strontium silver phosphide SrAg4P2 (R-3m, #166) by HSE06 -> C33 99.32 GPa, C44 23.92 GPa, ν_VRH 0.329, longitudinal sound velocity vl (polycrystalline) 3.880 km s⁻¹, transverse sound velocity vt of the polycrystalline aggregate 1.960 km s⁻¹, Debye temperature (elastic) 241.0 K
LuAu4 intermetallic (I4/mmm, #139) by PBEsol -> C33 184.4 GPa, C44 43.44 GPa, ν_VRH 0.390, longitudinal sound velocity vl (polycrystalline) 3.268 km s⁻¹, transverse sound velocity vt of the polycrystalline aggregate 1.386 km s⁻¹, Debye temperature (elastic) 173.9 K
barium zinc silicide BaZn3Si (I4mm, #107) by PBEsol -> C33 87.03 GPa, C44 53.46 GPa, directionally averaged bare plasma frequency 5.002 eV, ωp (basal plane) 5.051 eV, ħω_p,c 4.902 eV, ρ × λ (directional average) 14.24 10⁻¹⁶ Ω m²
Ba2Mg3In intermetallic (R-3m, #166) by PBEsol -> C33 49.25 GPa, C44 15.56 GPa, ν_VRH 0.251, longitudinal sound velocity vl (polycrystalline) 3.442 km s⁻¹, transverse sound velocity vt of the polycrystalline aggregate 1.985 km s⁻¹, Debye temperature (elastic) 208.3 K